{"formula": "wurtzite AlN with Zn on 16.7% of the cation sites and Zr on 16.7% of the cation sites", "case": "(0001) film at 0% biaxial strain, one quasi-random Al32Zn8Zr8N48 cell", "xc": "r2SCAN+rVV10", "mean Bader net atomic charge on aluminum [e]": 2.50}
{"formula": "tetragonal (P42/nmc) Hf0.5Zr0.5O2 with Al on 6.25% of the cation sites and P on 6.25% of the cation sites", "case": "stress-free, one quasi-random Hf14Zr14Al2P2O64 cell", "xc": "r2SCAN+rVV10", "remark": "the tetragonal cell is distorted, and is tetragonal only on average", "mean Bader net atomic charge on aluminum [e]": 2.59, "mean Bader net atomic charge on hafnium [e]": 2.73, "mean Bader net atomic charge on zirconium [e]": 2.70, "mean Bader net atomic charge on phosphorus [e]": 3.87, "mean Bader net atomic charge on oxygen [e]": -1.39}
{"formula": "layered hexagonal polymorph of Al0.67Sc0.33N (kept unbuckled) containing 8.33% silicon in its cation sublattice and 8.33% carbon in its anion sublattice", "case": "no applied stress, one SQS realization with cell contents Al28Sc16Si4C4N44", "xc": "r2SCAN+rVV10", "mean Bader net atomic charge on aluminum [e]": 2.50, "mean Bader net atomic charge on scandium [e]": 1.86, "mean Bader net atomic charge on silicon [e]": 2.99, "mean Bader net atomic charge on nitrogen [e]": -2.30, "mean Bader net atomic charge on carbon [e]": -2.72}